{"formula": "tetragonal Pb5S2Se2Te", "sg": "I-4m2", "xc": "r²SCAN", "CBM effective mass [m₀]": 0.58}
{"formula": "LaBrCl2", "sg": "Pm", "xc": "PBE0@PBE", "calculated minimum direct band gap [eV]": 6.876}
{"formula": "WSeTe", "case": "sheet, -1.2% biaxial strain in its plane", "xc": "r2SCAN+rVV10", "calculated bandgap energy [eV]": 1.41}
{"formula": "triclinic Mn3Na2Ge5O14", "sg": "P-1", "xc": "r²SCAN", "highest spin magnetic moment among all atomic sites [Bohr magnetons]": 4.510}
{"formula": "monoclinic SnNa4O3", "sg": "Cc", "case": "-1.6% biaxial strain in the (100) plane", "xc": "PBEsol+D3(BJ)", "calculated bandgap energy [eV]": 1.89}
{"formula": "orthorhombic NbTi5", "sg": "Pmmm", "xc": "optB88-vdW", "DOS within ~0.2 eV of EF [states/eV per atom]": 1.764}
{"formula": "monoclinic ZrNa4CO6", "sg": "C2", "xc": "LDA", "calculated bandgap energy [eV]": 3.53}
{"formula": "Co3VPO8", "sg": "C2/m", "xc": "PBE+U", "volume per atom [Å^3/atom]": 10.9}
{"formula": "cubic Ag6MgCl8", "sg": "Fm-3m", "xc": "PBEsol+D3", "harmonic mean of the directional hole effective masses [m₀]": 0.658}
{"formula": "hexagonal La4P2O3", "sg": "P-6m2", "xc": "HSEsol", "remark": "doubtful: the step to a band edge, which was taken from another method's bands, may not hold here", "calculated bandgap energy [eV]": 0.00}
{"formula": "orthorhombic CoSc3B4", "sg": "Immm", "xc": "PBE", "magnetization M [μ_B/atom]": 0.00}
{"formula": "tetragonal perovskite VPbO3", "case": "+2.25% biaxial strain in the (001) plane, other dimensions held", "xc": "r²SCAN", "calculated bandgap energy [eV]": 1.18}
{"formula": "tetragonal Al5CoTaTi", "sg": "P4/mmm", "xc": "r²SCAN", "volume per atom [Å^3/atom]": 14.9}
{"formula": "rhombohedral AlTlSSe", "sg": "R3m", "case": "+1.5% biaxial strain in the (0001) plane", "xc": "PBEsol", "a [angstrom]": 3.710, "c-axis lattice parameter [angstrom]": 22.36, "theoretical density [g/cm³]": 6.400, "nearest-neighbor distance averaged over all atoms [angstrom]": 2.683, "distance from selenium to the closest atom in its first coordination shell [angstrom]": 2.572, "d_max from Se to its first coordination shell [angstrom]": 2.572}
{"formula": "monoclinic ScLuO3", "sg": "P2/m", "xc": "SevenNet-0 (machine-learned potential)", "minimum optical phonon frequency ω_min at the Γ point (imaginary modes negative) [cm^-1]": 75.23}
{"formula": "Pt6Au5Zn", "sg": "P-6m2", "case": "+1.6% biaxial strain in the (10-10) plane, other dimensions held", "xc": "PW91", "DOS within ~0.4 eV of EF [states/eV per atom]": 0.530}